First-principles data

With r²SCAN+D3(BJ)-ATM, we obtain for Al2PSb (Pmc21) (-1.2% uniaxial strain along [001]) a lowest zone-centre optic mode frequency (negative when imaginary) of 56.29 cm-1.
Calculations on Mg2SO (Cmmm) with GGA-PBEsol yield a lowest zone-centre optic mode frequency (negative when imaginary) of 52.20 cm-1, an average ε_∞ of 3.763 and a long-wavelength index of refraction (isotropic average) of 1.940.